With HSE06, we obtain for Gd3SnC (space group Pm-3m) (on the lattice of Gd3SnO) an electronic DOS in a window of about ±0.2 eV centered on the Fermi energy of 0.242 states/eV per atom, a spin polarization around the Fermi energy of 36.64 % and a maximum spin magnetic moment on a single atom of 6.980 μB.
With LAK, we obtain for CrLiNaO4 (space group I-4, no. 82) (remark: doubtful) a harmonic average of the effective mass of holes over crystal directions of 8.181 m_0.
With r2SCAN, we obtain for Ti4CoCu3 (space group I4mm) (+1.6% biaxial strain in the (001) plane) an electronic DOS in a window of about ±0.2 eV centered on the Fermi energy of 0.867 states/eV per atom, an energy relative to the unstrained structure of 3.505 meV/atom and an avg. in-plane stress (+ = tension) of 2.416 GPa.
Calculations on GaFeMnW (space group P4_222, no. 93) (under an applied pressure of 10 GPa) with LDA yield an electronic DOS in a window of about ±0.4 eV centered on the Fermi energy of 0.604 states/eV per atom.